Compound; System; Theory; Remark; Segregation energy relative to a substitutional site in bulk Cu (negative = favorable segregation) [eV]
Al dopant at the fcc-Cu Σ27[1-10](115) STGB; substitutional at a Cu site 2.6 Å from the GB plane, one solute per 1.00 nm²; DFT-r2SCAN; this method missed its lab check; -0.01